Calculated properties

The reaction [C4H9S]* + HfCl4 → Cl* + [C4H9S]HfCl3 at a full inhibitor layer of butanethiol (bound by BuSH + NH2* → C4H9S* + NH3; 3.8 per nm²) on aminated m-HfO2(001) with 3.8 bridging NH2/nm² and 3.8 bridging OH/nm² (at a gas pressure of 10 Pa, in a 1.06 nm² simulation cell) was studied in transition-state theory on r²SCAN+rVV10 (remark: not checked against measurements; from a constrained structure, not a true saddle; in the adsorbed product the ligand only bridges to the surface; the constraint may raise the top; the slab has a lower form; with estimated vibrations), where its common logarithm of the net per-site reaction rate in s⁻¹ at 150 °C, competition from other reactions ignored equals -9.7, its common logarithm of the net per-site reaction rate in s⁻¹ at 250 °C, competition from other reactions ignored equals -8.0 and its common logarithm of the net per-site reaction rate in s⁻¹ at 350 °C, competition from other reactions ignored equals -6.9. Within transition-state theory on HSE06-D3(BJ)//r²SCAN+rVV10, the reaction F* + Hf(MeCp)2Me(OMe) → OMe* + Hf(MeCp)2MeF (Hf(MeCp)2Me(OMe) = methoxo(methyl)bis(methylcyclopentadienyl)hafnium) on fluorine-functionalized amorphous SiO2 at a coverage of 4.1 F/nm² (at a gas pressure of 10 Pa, in a 1.45 nm² simulation cell) (remark: r2SCAN+rVV10 missed its lab check on sticking probabilities; a higher saddle may lie on the way; an unconfirmed saddle; from a constrained structure, not a true saddle; one patch of a glass that a learned potential made; the adsorbed molecule has a nearly broken bond; the slab has a lower form) is found to have a common logarithm of the net per-site reaction rate in s⁻¹ at 150 °C, competition from other reactions ignored of -3.9, a common logarithm of the net per-site reaction rate in s⁻¹ at 250 °C, competition from other reactions ignored of -4.0, a common logarithm of the net per-site reaction rate in s⁻¹ at 350 °C, competition from other reactions ignored of -4.1 and a common logarithm of the net per-site reaction rate in s⁻¹ at 450 °C, competition from other reactions ignored of -4.2. Within transition-state theory on rev-vdW-DF2//r²SCAN+rVV10, the reaction Mo(cht)(CO)3 → C10H7MoO3* + H* (by C-H scission, on the surface's metal atoms; Mo(cht)(CO)3 = tricarbonyl(cycloheptatriene)molybdenum) at a full inhibitor layer of acetylacetone (enol) (bound by Hacac → C5H7O2* + ½ H2; 3.4 per nm²) on bare TiN(100) (1.78 nm² cell, gas at 10 Pa) (remark: not checked against measurements; from a constrained structure, not a true saddle; its electronic state is in doubt; the final products' energy is unknown; with estimated vibrations) is found to have a common logarithm of the net per-site reaction rate in s⁻¹ at 150 °C, competition from other reactions ignored of -57.2, a common logarithm of the net per-site reaction rate in s⁻¹ at 250 °C, competition from other reactions ignored of -46.9 and a common logarithm of the net per-site reaction rate in s⁻¹ at 350 °C, competition from other reactions ignored of -39.9.